DFT results

| Formula | Space group | System | experiment | Functional | Remark | Result |
|---|---|---|---|---|---|---|
| Sr₂H₂BrI | P4mm, No. 99 | Te dopant on an I site, sublattice concentration 1/8 | - | MGGAC | - | total spin magnetic moment of the cell 0.997 μB |
| Sc₃PtGa₂Al₃(10-10) | P-62m, No. 189 | 17.3 Å thick | - | HSE12 | - | work function 3.8 eV |
| tungstia | Cc, No. 9 | - | WO3 (P21/c): band gap = 2.8 eV (approximate) | r2SCAN | - | calculated VBM–CBM gap 2.5 eV |
| Ca₃Ag₂(1 0 0) | P4/mbm, No. 127 | 16.0 Å thick | - | PBEsol | - | E_surf 0.7 J/m² |
| Sc₃ZnGa₂ | P4/mmm, No. 123 | neutral Ga-site vacancy, 24-atom supercell | - | PBEsol | - | electronic DOS in a window of about ±0.4 eV centered on the Fermi energy 0.690 states/eV per atom |
| CsCl-type ScPd | - | neutral O interstitial, 32-site supercell, μ_Sc at the Sc-rich limit | - | MACE-MPA-0 (machine-learned potential) | - | ΔE_f -3.4 eV |
| LiGaAs₂O₇ | C2, No. 5 | neutral Ga self-interstitial, 33-atom supercell | - | HSE06 | - | calculated maximum bandgap in the neighbourhood of the Fermi energy 2.771 eV; calculated HOMO-LUMO gap 0.000 eV |
| discandium trisulfide | Fddd, No. 70 | - | band gap = 2.8 eV | r2SCAN | - | calculated maximum bandgap in the neighbourhood of the Fermi energy 1.378 eV; calculated HOMO-LUMO gap 1.378 eV |
| Al₇P₆Sb | R3, No. 146 | neutral P self-interstitial, 56-atom supercell | - | PBEsol | doubtful: this method may have relaxed the cell to another structure than the given one | calculated maximum bandgap in the neighbourhood of the Fermi energy 0.690 eV |
| La₄YSn₃(1 0 1) | I4/mcm, No. 140 | 8.3 Å thick | - | HISS | doubtful: it includes the strain energy of another functional's geometry | E_surf 0.9 J/m² |
| ZrTa₂WC₄(11-20) | R3m, No. 160 | 4.7 Å thick | - | HSE03 | - | calculated VBM–CBM gap 0.0 eV |
| ZrPt6Ag | P4/mmm | neutral Pt vacancy (next to 2 Ag, 8 Pt and 2 Zr), 32-atom cell, from the pure elements | - | PET-MAD-S 1.6 (machine-learned potential) | - | ΔE_f 1.6 eV |
| Y2AuZn | Fm-3m | (110) surface, 7.5 Å film | - | PBEsol | - | calculated VBM–CBM gap 0.0 eV |
| Cs4RbCuSb2 | R-3m | (10-10) surface, 9.1 Å film | - | r2SCAN+rVV10 | - | electron affinity 1.4 eV |
| In₂NP | P3m1, No. 156 | C dopant on a N site (site 2 of 4), sublattice concentration 1/12 | - | r2SCAN | doubtful | total spin magnetic moment of the cell 0.362 μB; largest atomic spin magnetic moment 0.060 μB |
| W₂O₃I₄ | C2/m, No. 12 | - | - | rVV10 | - | formation energy per atom -1.4 eV/atom |
| FePtPdNi(1 0 0) | I-4m2, No. 119 | 3.8 Å thick | - | r2SCAN | - | net magnetization 1.2 μB per atom |
| K₄NaAt₅ | R-3m, No. 166 | neutral At-site vacancy (site 2 of 3), relative to the pure elements, supercell of 30 atoms | - | r2SCAN | - | ΔE_f 3.8 eV |
| Fr₂ScInBr₆ | Fm-3m, No. 225 | Pb dopant on an In site, sublattice concentration 1/4 | - | PBEsol | doubtful | substitutional energy 1.1 eV |
| Ca₃Au₈Si₃ | P-1, No. 2 | Ag dopant on an Au site (site 4 of 4), sublattice concentration 1/16 | - | WC | doubtful: it includes the strain energy of another functional's geometry | substitutional energy 0.2 eV |
| CaCu2O3 | Pmmn | Bi substituting for Ca, 1 in 8 | - | LDA | doubtful: it includes the strain energy of another functional's geometry | substitutional energy 4.6 eV |
| Pt₂AgB | P2₁/m, No. 11 | Pb dopant on an Ag site, sublattice concentration 1/8 | - | mBEEF | doubtful: it includes the strain energy of another functional's geometry | substitutional energy 0.6 eV |
| Au3Cu2 | Immm | (001) surface, 22.5 Å film | Cu0.4Au0.6 (alloy): mean surface energy = 0.91 J/m² (1123 K) | r2SCAN | - | E_surf 1.1 J/m² |
| In₆GaPAs₆ | Cm, No. 8 | Sn dopant on an As site (site 2 of 6), sublattice concentration 1/18 | - | r2SCAN+D3(BJ) | doubtful: the moment doesn't fit the electron count, so bands are partly filled on this k-mesh | total spin magnetic moment of the cell 0.556 μB; largest atomic spin magnetic moment 0.080 μB |